First-principles data

Calculations on a freestanding ($\bar{1}$01)-oriented monoclinic HfO$_2$ (P21/c) thin film with a thickness of 8 cation layers (NH$_3$ uptake: 3 per 35 Å² per face) with r2SCAN+rVV10 (remark: not checked against measurements) yield an average bond length of surface NH$_2$ bridging 2 metal atoms of 2.29 Å, a mean QTAIM charge of surface NH$_2$ with 2 nearest-neighbour cations of -0.64 e, a mean net charge (Bader) on surface NH$_3$ with no bonded cation neighbours of 0.01 e, an average M–NH$_3$ bond length for surface NH$_3$ coordinated to 1 cation of 2.35 Å, a net Bader charge averaged over surface NH$_3$ units each bonded to 1 metal ion of 0.06 e and an avg. bond length of surface O (CN = 3) of 2.09 Å.
With r2SCAN+rVV10, we obtain for the etch step (*CH2)Si(CH3)3 + HF(g) + NH3(g) → *CH3 + NH3(g) + SiF(CH3)3(g) (HF breaking the last Si-C back bond, with NH3 as the proton's relay) on α-cristobalite SiO2(101) with 4.9 single silanols per nm² (1.63 nm² cell) (remark: this method missed its lab check on barriers; a barrierless path may exist; the saddle covers only part of the step) a barrier height ΔE‡ above the adsorbed pre-reaction complex of 1.87 eV, a transition-state energy relative to the separated reactants of 0.24 eV and a backward barrier from the surface-bound products of 2.58 eV.
With CCSD(T)//ωB97X-D3(BJ), we obtain for the reaction of SiHI$_2$OCH$_3$ with CH$_3$OH to form SiI$_2$(OCH$_3$)$_2$ and H$_2$ in the gas phase a H(products) − H(reactants) at 298 K of -107.5 kJ/mol.
With TASK on r2SCAN geometries, we obtain for β-Ga2O3 (C2/m) with V on 4.17% of the Ga sites (1.6×10²¹ cm⁻³) (periodic array of neutral dopants, site beside 6 O, at the undoped r2SCAN lattice, site symmetry m, no spin-orbit coupling) (remark: not checked against measurements) a V character at the bottom of the conduction band of 0.6 % and a CBM exchange splitting ΔE$_{ex}$ (minority − majority) of 0.022 eV.
With r2SCAN+rVV10, we obtain for the etch step (*Si)(*SiH)2Si• + HBr(g) → (*Si)(*SiH)2SiBr + H(g) (the dangling bond taking Br from HBr) on Si(110) surface with each topmost Si atom bonded to one H atom (simulation cell of 1.25 nm²) (remark: its k-points omit Γ, so the gap may be too wide) a theoretical E$_{gap}$ (thin slab, incl. surface states, before reaction) of 1.21 eV and a theoretical electronic band gap of the thin slab model at the end of the step, including surface states, with any evolved gas removed of 2.08 eV.
With rev-vdW-DF2, we obtain for an ordered monolayer of the thiol C10H5F17S (R-SH → RS* + H*, R = 1H,1H,2H,2H-perfluorodecyl, H* on a surface anion) on bare rutile GeO2(110) (3.74 molecules per nm², 2 per cell) (remark: not checked against measurements; sensitive to the slab's thickness) a SAM formation energy per molecule vs the unfunctionalized surface and gas-phase precursor (negative if exothermic) of -1.85 eV and a monolayer formation energy per unit area from the uncoated surface and the gas (negative if favourable) of -6.9 eV/nm².
Calculations on an O atom (neighbours Zn at 1.95 Å (which has 3 O), Zn at 1.96 Å (4 O), Zn at 1.98 Å (5 O), Zn at 1.99 Å (4 O); 2.65 Å from the defect) at an O vacancy (charge 0; the missing O was bonded to 1 Ga and 3 Zn; nearest metals Zn at 1.4 Å, Ga at 1.7 Å, Zn at 1.9 Å, Zn at 2.4 Å and Zn at 3.4 Å) in amorphous ternary oxide containing gallium and zinc in a mole ratio of 1 to 2 (1 eV line broadening, absolute energy scale set by the measured peak of ZnO) with r2SCAN with half a core hole (remark: such values missed their lab check; a learned potential made the glass) yield an O K-edge absorption threshold (taken at a cross-section of 0.25 Mb) of 531.80 eV, a spectral centroid E$_c$ of the oxygen K-edge absorption in the range 528 to 548 eV of 539.06 eV, an O K-edge XAS peak position (1st of 3 peaks) of 534.3 eV, an O K-edge photoabsorption peak location (no. 2 of 3) of 537.9 eV and an E$_{peak}$ (O K-edge absorption, peak 3 of 3) of 543.5 eV.
With r2SCAN+rVV10 on r2SCAN geometries, we obtain for the recoil ejection of N from the surface of AlN(0001), with three F for every four top Al atoms (kick along the outward normal to the N atom, which has 4 N-Al bonds to the surface and lies 2.23 Å below the highest atom, 1.00 nm² cell at 0 K) (remark: not checked against measurements) a neutral N removal energy at frozen geometry of 11.19 eV.